We ran revPBE on the (11-20) surface of GaAl2P3 (P3m1) (7.7 Å film) (remark: doubtful: it includes the strain energy of another functional's geometry) and found that its surface energy is 0.77 J/m2.